According to r2SCAN+rVV10 shifted to the HSE06 gap, PdCu2K2Br6 in C2/m has a direct absorption at 589 nm of 16 per μm.

At the r2SCAN with spin–orbit coupling level, ScAgSrTe3 in P2_1/m (remark: The undoped crystal's own electrons and holes change the coefficient by 10 μV/K or more up to 10¹⁸ per cm³ at 600 K and up to 10¹⁹ at 900 K, and the second set's often at heavier doping and lower temperature too. Those values hang on the gap, and on giving electrons and holes the same relaxation time. r2SCAN usually makes a gap too narrow. HSE06 gives these bands a gap of 0.81 eV) shows a undoped Seebeck coefficient (best conducting, 600 K) of 36 μV/K and a undoped Seebeck coefficient (best conducting, 900 K) of -8 μV/K.

According to DFT-r2SCAN, AuCoLa2N in P4/mmm has a field gradient Vzz (N) of 0.17 ×10²¹ V/m² and a field gradient's asymmetry (N) of 0.18.

According to DFT-r2SCAN, IrRb3O4 in I4/mmm has a field gradient Vzz (Ir) of 26.8 ×10²¹ V/m², a field gradient's asymmetry (Ir) of 0.00, a quadrupole coupling size (Ir) of 528 MHz, a highest NQR line (Ir) of 264 MHz and a field gradient's asymmetry (O) of 0.14.